Computed values

1. matlockite-type barium fluoroiodide: GLLB-SC calculated E$_g$,dir − E$_g$ (GLLB-SC) 0.00 eV